Cu(HSeO₃)₂·2H₂O (P2₁/c, #14) by r²SCAN+rVV10 => linear pressure coefficient of Eg -9.8 meV/GPa, computed ∂Eg/∂(ln V) 0.31 eV, computed direct-gap volume deformation potential aV 0.60 eV, slope of ln(magnetic moment) vs. ln(volume) -0.05, B 31.4 GPa
La2Pt3InAl4 (P-4m2) by r2SCAN => occupation n_5d per La atom 2.1, barycentre of the filled part of the La 5d band referenced to the Fermi energy -2.35 eV, occupation n_4f per La atom 0.2, barycentre of the filled part of the La 4f band referenced to the Fermi energy -1.87 eV, occupation n_5d per Pt atom 9.0, barycentre of the filled part of the Pt 5d band referenced to the Fermi energy -3.60 eV
TaCo2Cu (P4/mmm) by r2SCAN => real part of the relative permittivity at 633 nm 6.9, imaginary relative permittivity (2nk) at 633 nm 37
Na₂S₆Si₂Zn (Cc, #9) by r2SCAN => me* (4° from [10−1]) 0.83 m_0, conduction-band effective mass along b 1.3 m_0, electron effective mass at 25° from the normal to the bc plane 1.7 m_0
BaCaF₆Mg (P-31c, #163) by r²SCAN shifted to the HSE06 gap => n⊥c (λ = 589 nm) 1.42, index of refraction for c-polarized light (589 nm) 1.41
AlGaO₆Te (P4₂nm, #102) by r2SCAN => incompressibility 221 GPa
AgMg₂Pd₆ (P4₂/mnm, #136) by r2SCAN => plasma frequency 3.77 eV, Fermi-surface rms average of vF 4.63 ×10⁵ m/s, product of resistivity and mean free path 20.0 ×10⁻¹⁶ Ω m², lowest plasma frequency ωp 2.75 eV, largest principal value of ωp 4.19 eV, ρ × λ (best axis) 16.8 ×10⁻¹⁶ Ω m²
MnO₆PtPu (C2/c, #15) by r²SCAN+U => magnetic moment 0.78 μ_B/atom